Simulation summary

PBEsol predicts that a (001) film of Bi2 Pd4 Sr1 (around 11 Å in thickness, indices relative to the ordered structure's axes, outermost Bi exchanged for Sb) has an average distance from each atom to its closest neighbor of 2.764 Å, a thickness between the outermost atoms of 9.113 Å and a distance from a substituent to the closest unsubstituted atom of the slab of 2.664 Å. r²SCAN predicts that the (11-20) surface plane of Co3 Cu3 Ni1 [R3m, #160] (film thickness 4.9 Å) has an average distance from each atom to its closest neighbor of 2.382 Å, a film thickness (nucleus to nucleus) of 3.634 Å and a shortest nearest-neighbor distance of 2.354 Å.